Calculated properties

With rev-vdW-DF2+SOC, we obtain for Fe1 Ge1 Mn1 (space group Pmmn, orthorhombic) (at a pressure of 4 GPa) an electronic DOS in a window of about ±0.2 eV centered on the Fermi energy of 0.616 states/eV per atom, a maximum local spin moment of 2.760 μ_B and a magnitude of the largest atomic orbital magnetic moment of 0.062 μ_B. With r²SCAN, we obtain for Ge1 Mn3 (space group Pm-3m, cubic) (uniaxially strained by +1.5% along [001]) a magnetic moment of 2.31 μ_B/atom. Experimentally, unstrained Ge1 Mn3 (D0_22, I4/mmm) has a saturation moment per atom of 0.23 μB (298 K, composition Mn3.4Ge). Calculations on B2 WMo (space group Pm-3m) (+2% biaxial strain in the (001) plane, other dimensions held) with PBEsol (remark: without LO-TO splitting) yield a highest optical phonon frequency at Γ of 173 cm⁻¹. With mTASK, we obtain for low-temperature monoclinic BaBiO3 (space group P21/c, monoclinic) a theoretical Eg (direct) of 1.424 eV. Calculations on Ca2NiN2 (space group C2/m) with r²SCAN yield a shortest center-to-vertex distance in the Ni coordination polyhedron of 1.819 Å and a largest Ni–ligand distance in the first coordination shell of 1.897 Å. Calculations on MgSbTe2Cl (space group C2/m) with GW (G0W0 from r2SCAN) yield a theoretical Eg of 2.15 eV. With AM05, we obtain for Ge4 Hf2 Ni4 Ti1 (space group Immm, orthorhombic) an electronic DOS in a window of about ±0.4 eV centered on the Fermi energy of 0.460 states/eV per atom. With MACE-MPA-0 (machine-learned potential), we obtain for Al3 In3 P5 Sb1 (space group P3m1, trigonal) a Voigt–Reuss–Hill shear modulus of 28.92 GPa, a Young's modulus (Voigt–Reuss–Hill average) of 76.68 GPa, a C11 of 117.1 GPa, a C12 of 51.92 GPa, a C13 of 47.86 GPa and a C33 of 130.2 GPa. Calculations on Cs1 S2 Y1 (space group R-3m, rhombohedral) with r²SCAN yield a heat of formation of -2.16 eV/atom. Calculations on Np (space group P4/nmm, tetragonal) (+2% isotropic strain within the (001) plane) with r²SCAN yield an a of 4.662 Å, a lattice parameter c of 3.411 Å, a crystal density of 21.24 g/cc, a mean nearest-neighbour (NN) spacing of 2.552 Å, a shortest center-to-vertex distance in the Np coordination polyhedron of 2.552 Å and a largest Np–ligand distance in the first coordination shell of 2.552 Å. When unstrained Np (β (Ad), P4/nmm) is measured, a = 4.9, c = 3.39 Å (form stable at 278-540 C). When unstrained Np (β, P4/nmm) is measured, the density is 19.36 g/cm³ (high-temperature phase). Calculations on Cs1 I2 K1 O6 (space group Pm, monoclinic) (+0.75% isotropic strain within the (001) plane) with HSE06 yield an a of 4.614 Å, a b of 6.537 Å, a lattice parameter c of 6.555 Å, a crystal density of 4.385 g/cc, a mean nearest-neighbour (NN) spacing of 2.051 Å and a shortest center-to-vertex distance in the K coordination polyhedron of 2.920 Å. Calculations on Cu2 Nb1 Sn4 Zr1 (space group Cm, monoclinic) (at a pressure of 4 GPa) with r²SCAN yield a theoretical Eg of 0.00 eV. Calculations on Cd5 Mg2 Te7 (space group R3m, rhombohedral) (+2.25% isotropic strain within the (0001) plane) with mBEEF yield a theoretical Eg of 1.36 eV. With PBEsol, we obtain for I1 O6 Sr1 Tl1 (space group P312, trigonal) a theoretical Eg (direct) of 1.701 eV. With r²SCAN, we obtain for Co7 Ir2 Ni1 (space group P3m1, trigonal) (at a pressure of 20 GPa) a magnetic moment of 1.37 μ_B/atom. With HSE06, we obtain for MoMnBr5 (space group C2/c) a theoretical Eg of 2.31 eV. Calculations on Co1 Fe1 Ge1 Ru1 (space group P3m1, trigonal) (P3m1-type order, 33% pairs of dissimilar atoms) with PBEsol yield a V/N of 12.2 Å3/atom. With PET-MAD-S 1.6 (machine-learned potential), we obtain for C4 Mo1 Zr3 (space group R-3m, rhombohedral) (remark: without LO-TO splitting) a highest optical phonon frequency at Γ of 651 cm⁻¹. Calculations on C1 N3 Nb2 Ta2 (space group Cm, monoclinic) (-3% [100] uniaxial strain, lateral dimensions fixed) with LAK yield a theoretical Eg of 0.00 eV. With WC, we obtain for In1 N1 Ti2 (space group P63/mmc, hexagonal) an electronic DOS in a window of about ±0.2 eV centered on the Fermi energy of 0.554 states/eV per atom. Calculations on Cu2 Ir1 Mo4 Rh1 (space group P4/mmm, tetragonal) with GAM yield an electronic DOS in a window of about ±0.2 eV centered on the Fermi energy of 1.231 states/eV per atom. Calculations on As1 Be1 Na1 (space group P63/mmc, hexagonal) (+1% isotropic strain within the (10-10) plane) with LDA yield a theoretical Eg (direct) of 1.372 eV. With r²SCAN, we obtain for C1 Ge5 Si8 (space group R3m, rhombohedral) a crystal density of 3.624 g/cc, a mean nearest-neighbour (NN) spacing of 2.295 Å, an a of 3.812 Å, a lattice parameter c of 65.52 Å and a first-shell ⟨d⟩ at the Ge site of 2.355 Å. With PET-MAD-S 1.6+D3(BJ) (machine-learned potential), we obtain for AgSbF4 (space group P4/mmm) (remark: without LO-TO splitting) a highest optical phonon frequency at Γ of 383 cm⁻¹.